{"compound": "monoclinic Ga2O3", "system": "lithium–iron complex (Li(Ga)–Fe(Ga)), charge 0, spin 5/2, on the Ga site with 4 O at a mean 1.84 Å and the Ga site with 6 O at a mean 2.00 Å, about C1 symmetry, nucleus: Li with 4 O at 1.81 to 2.00 Å, part of the defect, 3.27 Å from the atom with the most spin", "method": "HSE06", "⁷Li isotropic hyperfine coupling constant [MHz]": -0.25, "anisotropic ⁷Li hyperfine constant b (A∥ = a + 2b) [MHz]": -0.66, "quadrupole coupling constant χ(⁷Li) [MHz]": 0.17, "Voronoi spin population of the atom [electrons]": 0.000}
{"compound": "2H-AlN", "system": "lithium–germanium complex (Li(Al)–Ge(Al)), charge 0, spin 1/2, about Cs symmetry, nucleus: Li with 4 N at 1.94 to 2.33 Å, part of the defect, 2.33 Å from the atom with the most spin", "method": "r²SCAN on HSE06 geometries", "⁷Li isotropic hyperfine coupling constant [MHz]": -7.83, "anisotropic ⁷Li hyperfine constant b (A∥ = a + 2b) [MHz]": 2.54, "quadrupole coupling constant χ(⁷Li) [MHz]": -0.39, "Voronoi spin population of the atom [electrons]": 0.021}